1. Fe3 Ge2 (C2/m), Co at the Fe position, site fraction 1/18: r2SCAN+rVV10 density of states within about 0.4 eV of the Fermi level 0.486 states/eV per atom, spin polarisation near the Fermi level -12.51 %, net spin moment of the cell 39.89 μB, largest spin moment on one atom 2.537 μB